We ran r²SCAN on P dopant on the C sublattice at the Si core of the 90° Shockley partial on the basal plane in silicon carbide (SiC) in #186 (4H polytype, Burgers vector 1/3⟨1-100⟩, line along ⟨11-20⟩, glide plane (0001), core structure: glide set, with the double-period reconstruction, one defect per 12.3 Å of line) and found that its distance from P to its nearest atom (at the core, charge +1) is 2.18 Å, its Löwdin charge of P (at the core, charge +1) is -0.16 e, its distance of its best site from the core's centre (charge +1) is 3.1 Å and its excess Voronoi volume of its best site in the clean core (charge +1) is 13.0 %.